DFT results

formula	symmetry	method	remark	energy of mixing ΔE_mix (reference states: HfTi₃O₈ and ZrTi₃O₈, both in space group Cm) [meV per atom]
HfZrTi₆O₁₆	#1	HSE06	doubtful: it includes the strain energy of another functional's geometry	0.134